Simulation summary

Formula, Space group, System, Theory, Remark, Result, experiment
V-W compound VW₈, "I4/mmm, No. 139", "(100) facet, 14.1 Å film", r2SCAN+rVV10, -, "near-Fermi-level density of states (DOS, window half-width ≈ 0.2 eV) 0.667 states/eV per atom", -
WIrCo2, -, "(010) film, about 9 Å thick ({10-10} on the underlying hexagonal axes), with Ni for the outermost Ir", hybrid DFT (HSE06), -, "near-Fermi-level density of states (DOS, window half-width ≈ 0.2 eV) 0.361 states/eV per atom; spin polarization ratio near the Fermi energy -14.28 %; largest local magnetic moment (spin contribution) 1.712 μ_B", -
calcium magnesium selenide CaMg₅Se₆, "C2/m, No. 12", "neutral Ca-on-Mg antisite (CaMg) (site 2 of 3), 36-atom cell, from the pure elements", DFT (r2SCAN), -, energy of formation -1.57 eV, -
Hf-Ir-Zn compound Hf₄IrZn₃, "Pmmm, No. 47", "neutral Zn-on-Hf antisite (ZnHf) (next to 8 Zn), 32-atom cell, from the pure elements", hybrid DFT (HSE06), doubtful: it includes the strain energy of another functional's geometry, energy of formation 0.35 eV, -
SrSnO₃ (strontium stannate), "Imma, No. 74", "Se-on-Sn substitution (SeSn), 1 in 6", HISS+SOC, -, computed largest Eg near the Fermi energy 3.324 eV; computed highest occupied to lowest unoccupied eigenvalue gap 3.324 eV, undoped SrSnO3 (Pnma): band gap = 4.16 eV
Rh-Co-Al compound Rh₅CoAl₄, "P4/mmm, No. 123", -, vdW-DF, -, "near-Fermi-level density of states (DOS, window half-width ≈ 0.2 eV) 0.575 states/eV per atom; spin polarization ratio near the Fermi energy -66.01 %; largest local magnetic moment (spin contribution) 2.009 μ_B", -
magnesium zinc selenide MgZn₄Se₅, "I4̄, No. 82", -, BEEF-vdW, -, computed lowest direct bandgap 1.587 eV, -
BiSe₂ (bismuth diselenide), "C2/m, No. 12", "two-dimensional crystal, 1 layer", SevenNet-0+D3(BJ) (machine-learned potential), -, cleavage energy 0.59 J/m2, -